{"compound": "dried amorphous SiO2, with strained, exposed Si and 1.4 free OH per nm²", "system": "reacted hexafluorobutadiene (inserted into a surface Si-O bond), coverage 0.69 per nm²", "method": "r2SCAN on r2SCAN+rVV10 geometries", "remark": "one small patch, and a learned potential made the glass; the surface is metastable, as it has a lower form; other products may be lower", "shift of the vacuum level by the adsorbate (relative to the adsorbate-free surface) [eV]": 0.06}
{"compound": "hydrogen-passivated Si(100)-2×1 surface with a single H on every dimer atom", "system": "reacted InCl3 (inserted into a surface Si-Si bond), θ = 0.85 nm⁻²", "method": "r2SCAN on r2SCAN+rVV10 geometries", "remark": "other products may be lower", "shift of the vacuum level by the adsorbate (relative to the adsorbate-free surface) [eV]": 1.17}
{"compound": "(0001)-oriented α-Al2O3 with its surface hydroxylated to 15.3 bridging OH per nm²", "system": "intact adsorbed ZrCl4, θ = 0.73 nm⁻²", "method": "r2SCAN on r2SCAN+rVV10 geometries", "shift of the vacuum level by the adsorbate (relative to the adsorbate-free surface) [eV]": 1.99}